DFT results

gas-phase dissociative electron attachment e⁻ + SiF3(OiPr) → SiF2(OiPr)⁻ + F
functional: CCSD(T)//ωB97X-D3(BJ)
remark: not checked against measurements
thermodynamic threshold (T = 0 K): 5.04 eV

ionizing collision of an electron with a free GaBr₂I molecule producing GaBr₂ + I⁺ + 2e
functional: B2GP-PLYP-D3(BJ)//ωB97X-D3(BJ)
remark: not checked against measurements
thermodynamic threshold (T = 0 K): 13.15 eV